Simulation summary

* bare Rh(111), surface Rh atom (bonded to 9 Rh, and to I of the adsorbate; level with the adsorbate-free surface's top heavy atom; one of 7 alike) beside reacted TiI4 (split into I3Ti (on Rh) and I (on Rh)), coverage 1.01 per nm²: RPBE ΔSCF on r²SCAN+rVV10 geometries (remark: its lab check passed, but had no case like this; other products may be lower) core-level Rh 3d5/2 binding energy (from the Fermi level, calibrated to one measured line) 306.87 eV, core-level Rh 3d5/2 binding-energy shift (relative to the substrate's own line) -0.35 eV